Simulation summary

With r²SCAN, we obtain for a (100) slab of monoclinic Gd8Si4O19 (#4) an ionization potential of 3.5 eV.
With r²SCAN, we obtain for YNbN2 (P63/mmc) a net moment of 0.0 μB per atom.
Calculations on MnSbF9 (P-3) with r2SCAN+rVV10 yield a density of 4.20 g/cm³, an energy above competing phases of 15 meV/atom and a cohesive energy of 3.80 eV/atom.
Calculations on trigonal Sc2HfN3 (#164) with r²SCAN yield an energy of formation of -2.1 eV per atom.
With r²SCAN, we obtain for Al2SeS (R3m) an energy of formation of -0.9 eV per atom.
With r²SCAN, we obtain for orthorhombic Th2Tc2FeCoSi4 (#72) a bulk modulus of 144 GPa.
With r²SCAN, we obtain for rhombohedral AgAl12 (#148) a net moment of 0.0 μB per atom.
With r²SCAN, we obtain for rhombohedral Rb2Na3Lu5O10 (#166) an energy of formation of -3.0 eV per atom.